* baddeleyite-type hafnium oxide, Al_{Hf}-H_{i} complex, spin-polarized, total moment 1 μB at charge state -1 and 0 μB at charge state -2, not the lowest-energy structure but a metastable one at charge state -2: HISS (remark: one charge is never the lowest (negative U); depends on the cell's size) total mass-weighted distortion ΔQ (-1/-2) 2.61 amu^½ Å, maximum atomic displacement between charge states -1 and -2 0.14 Å